Task: estimate the DFT-r2SCAN result for cubic KYB12 in No. 225.
Answer: interband ε2 (0.5 eV) 0.01, interband ε2 (0.75 eV) 0.02, interband ε2 (1 eV) 0.04, interband ε2 (1.25 eV) 0.07, interband ε2 (1.5 eV) 0.12 and interband ε2 (2 eV) 0.91

Task: estimate the r²SCAN+rVV10 result for monoclinic Cs3In2P3 in No. 11.
Answer: energy above hull 0.0 meV/atom, cohesive energy 2.84 eV/atom and density 4.54 g/cm³

Task: estimate the DFT-r2SCAN result for L12 VCo3.
Answer: nearest neighbours (V–Co) 2.48 Å

Q: What does r²SCAN+rVV10 give for monoclinic C9H9N in No. 14?
A: The volume is 9 Å³ per atom.

Task: estimate the DFT-r2SCAN result for triclinic FeCo7Rh2 in No. 2.
Answer: magnetic moment 1.8 μB per atom

Task: estimate the DFT-r2SCAN result for the 99Ru Mössbauer effect in monoclinic La4RuZn in No. 15.
Answer: isomer shift against Ru metal (Ru) 0.22 mm/s, quadrupole coupling (Ru) -1.75 mm/s, field gradient Vzz (Ru) -22.5 ×10²¹ V/m² and field gradient's asymmetry (Ru) 0.34

Task: estimate the r²SCAN+U result for triclinic CaVO3 in No. 2.
Answer: distance to the next valence band of its spin 0.00 eV

Q: What does DFT-r2SCAN give for orthorhombic Mg2UTeO8 in No. 65?
A: The electron density of states mass is 19 m_e, the effective density of conduction states at 300 K is 2e+21 per cm³, the distance to the next conduction band is 0.15 eV, the hole mass is 2.2 m_e, the hole density of states mass is 2.4 m_e and the effective density of valence states at 300 K is 9.1e+19 per cm³.